DFT results

formula  symmetry  system  method  result
SnSi5C6  P3m1  -2.4% biaxial strain in the (10-10) plane  MACE-MPA-0 (machine-learned potential)  volume 11.0 Å³/atom
Pb2SnHfO6  R3m  -  PBE0@PBE  calculated lowest direct band-gap energy E_dir 5.272 eV
CoAg2Cu  P2/m  +0.8% biaxial strain in the (010) plane  MACE-MPA-0 (machine-learned potential)  ΔE vs. the undeformed cell 1.154 meV/atom; mean in-plane stress σ_∥ (positive = tensile) 1.530 GPa
CuSn4AuBi4  C2  -  DFT-PBE  volume 27.9 Å³/atom